Computed values

hcp cobalt metal, diffusion of the Pt_{Co}-V_{Co} complex, path: the lowest for long-range travel by RPBE → migration energy 1.06 eV
amorphous Si2N2O with NH2, OH and NH surface densities of 1.7, 3.4 and 3.4 nm⁻², respectively, etch step (*NH)2(*O)Si(OH) + HCl(g) → (*NH)2(*O)SiCl + H2O(g) (HCl replacing OH), site: Si, initial bonds: O 1.62 Å, O 1.66 Å, N 1.70 Å, N 1.73 Å, bond broken: 1.62 Å, cell area: 1.18 nm² by transition-state theory on r2SCAN+rVV10 (remark: this method missed its lab check on barriers; a proton is already shared or passed in the adsorbed state; its edge-sharing tetrahedra may be unusually reactive; one patch of a glass that a learned potential made; one site of one small amorphous model; the surface is metastable, as it has a lower form) → log10 k (k in s⁻¹, reaction from the adsorbed state, 25 °C) -16.1, log10 k (k in s⁻¹, reaction from the adsorbed state, 250 °C) -3.6, log10 k (k in s⁻¹, reaction from the adsorbed state, 600 °C) 3.1
subsurface interstitial B under the Mo(111) surface, 1.9 B atoms/nm², most stable site 2.15 to 4.3 Å deep by rev-vdW-DF2 → h_B above the clean-surface top atomic plane -4.23 Å, B–Mo NN distance 2.00 Å, Bader charge of the boron atom -0.91 e
monoclinic HfO2 (space group P21/c), Ca on Hf's site next to Zr on Hf's site, charge -1, spin 1/2, about C1 symmetry, nucleus: Hf with 7 O at 2.03 to 2.34 Å, 2.04 Å from the atom with the most spin by PBEsol on HSE06 geometries (remark: this charge is never the stable one; the isotropic part lacks core polarization) → A_iso(¹⁷⁷Hf) -18.0 MHz, ¹⁷⁷Hf anisotropic hyperfine parameter b (A∥ = a + 2b) -0.91 MHz
reaction SiH3CH3* → CH3* + SiH3* on Ni/Si-terminated NiSi(111) precovered with 1.9 Me-amd per nm², 1.54 nm² cell, Me-amd: N,N'-dimethylacetamidinate by r2SCAN+rVV10//rev-vdW-DF2 (remark: the same calculation in rev-vdW-DF2 missed its lab check on clean surfaces' barriers; the barrier may be too high, as the path starts above the reactants' lowest state; the layer rearranges into a higher form than its reference, and a lower one may exist; the search may have missed a lower arrangement of the layer; only an estimate, as no saddle converged) → intrinsic activation energy of the surface step, from the adsorbed reactant 1.72 eV, transition-state energy referenced to the vapor-phase reactant 1.34 eV
initially clean Pd(111) after adsorption of 3.8 Cl atoms per nm², reaction 1/2 Cl2(g) → Cl(surface), surface area of 0.79 nm² per cell by rev-vdW-DF2//r2SCAN+rVV10 (remark: r2SCAN+rVV10 missed its lab check; its electronic state is in doubt; r2SCAN+rVV10's magnetism here may be an artefact) → ΔEr averaged over coverage from 0 to this value -1.81 eV, average reaction energy from 1.3 per nm² to this coverage -1.79 eV
non-crystalline Ga-Zn oxide of metal composition Ga:Zn = 2:1, Ga atom (bonded to 5 O; 3.35 Å from the defect) at interstitial H (charge -1; as a hydroxyl; nearest metals Ga at 2.4 Å, Zn at 2.4 Å, Zn at 2.5 Å, Ga at 3.0 Å and Ga at 3.4 Å) by r2SCAN meta-GGA (remark: such values missed their lab check; a learned potential made the glass; metals trap two of the electrons; includes a lasting rearrangement of the glass; the sign means little, as η is near 1) → C_Q (e²qQ/h) of ⁷¹Ga 20.3 MHz, η (EFG) 0.96
substitutional chlorine impurity (Cl_O) in amorphous In-Ga-Zn-O of composition In:Ga:Zn = 5:1:6, at the oxygen site with four zinc nearest neighbours at 1.91, 1.93, 1.94 and 1.98 Å prior to defect formation by HSE06 (relaxed in HSE06) (remark: a learned potential made the glass; not checked against measurements; one site in one model) → Fermi level, counted upwards from the conduction band minimum, at which the ion takes two electrons and parts into a neutral O vacancy and a distant ion (charge +1) 0.48 eV
β-Ga2O3 (C2/m) with Tl on 1.67% of the Ga sites (6.3×10²⁰ cm⁻³), periodic array of neutral dopants, site beside 6 O, at the undoped r2SCAN lattice, site symmetry m, no spin-orbit coupling by LAK on r2SCAN geometries (remark: not checked against measurements; another form is close in energy, and other methods may prefer it) → Ev(doped) − Ev(undoped) for the lowest sublevel of the split edge -0.126 eV, Bloch spectral weight of the lowest level of the split VBM 13 %, energy shift upon doping of the second-lowest component of the split valence band maximum 0.011 eV, weight of the second-lowest split VBM level in the spectral function 85 %
amorphous HfO2 with one added Mn atom, averaged over the lowest-energy site in each cell by DD-PBE0 on r2SCAN geometries (remark: not checked against measurements; a learned potential made the glass; an electronic state is unsure; charge or spin leaves the guest in some cells) → double donor level (2+/+) above Ev 4.38 eV
gas-phase reaction Cu[MeC(NMe)2] + CH3 → Cu(CH3NC(CH3)NCH2) + CH4, Me-amd: N,N'-dimethylacetamidinate by ωB97M-V//ωB97X-D3(BJ) → Eckart tunnelling factor κ at 100 °C for the highest TS 1, Eckart tunnelling factor κ at 200 °C for the highest TS 1, Eckart tunnelling factor κ at 300 °C for the highest TS 1, Eckart tunnelling factor κ at 400 °C for the highest TS 1
solid Mn(hfac)2(H2O)2, type: molecular crystal, space group: C2/c, Z (primitive): 2, model: ordered (actual crystal disordered) by r2SCAN+rVV10//rev-vdW-DF2 (remark: the same calculation in rev-vdW-DF2 missed its lab check on differences between like compounds) → electronic sublimation energy (no vibrational corrections) 207.4 kJ mol⁻¹, heat of sublimation at 298 K (approximated as static energy − 2RT) 202.5 kJ mol⁻¹